A surface Al atom (bonded to 5 O, and to Cl of the adsorbate; 1.7 Å below the adsorbate-free surface's top heavy atom; one of 2 alike) beside intact adsorbed HfCl4 on α-Al2O3(1-102) after hydroxylation, with 4.1 OH/nm² in terminal and 4.1 OH/nm² in bridging positions (surface concentration Γ = 0.82 nm⁻²) was studied in PBEsol ΔSCF on r2SCAN+rVV10 geometries (remark: its lab check passed, but had no case like this; a bond of the surface opens), where its Al 2p3/2 BE shift from the substrate signal equals 0.06 eV.